rev-vdW-DF2 run on substitutional Rh at the Mo site 1.7 Å below the Si-terminated (10-11) surface of hexagonal MoSi2 finished: height of Rh relative to the top atomic plane of the clean surface = -1.92 Å, off-centre displacement of the rhodium atom = 0.26 Å, nearest Rh–Si separation = 2.44 Å, AIM atomic charge q_Rh = -0.82 e, maximum displacement of the host atoms = 0.22 Å
rev-vdW-DF2 run on Rh substituting for one Ir atom at a depth of 3.8 Å in Ir(100) (remark: the real surface reconstructs, unlike this one) finished: height of Rh relative to the top atomic plane of the clean surface = -3.77 Å, off-centre displacement of the rhodium atom = 0.00 Å, nearest Rh–Ir separation = 2.73 Å, AIM atomic charge q_Rh = 0.09 e, maximum displacement of the host atoms = 0.01 Å
rev-vdW-DF2 run on Rh in place of one Cu atom 2.1 Å below the Cu(111) surface finished: height of Rh relative to the top atomic plane of the clean surface = -2.02 Å, off-centre displacement of the rhodium atom = 0.03 Å, nearest Rh–Cu separation = 2.56 Å, AIM atomic charge q_Rh = -0.36 e, maximum displacement of the host atoms = 0.06 Å
rev-vdW-DF2 run on one rhodium atom incorporated on the molybdenum sublattice of Mo3Si at 1.5 Å below the silicon-terminated (110) face finished: height of Rh relative to the top atomic plane of the clean surface = -1.61 Å, off-centre displacement of the rhodium atom = 0.08 Å, nearest Rh–Mo separation = 2.49 Å, nearest Rh–Si separation = 2.66 Å, AIM atomic charge q_Rh = -0.70 e, maximum displacement of the host atoms = 0.06 Å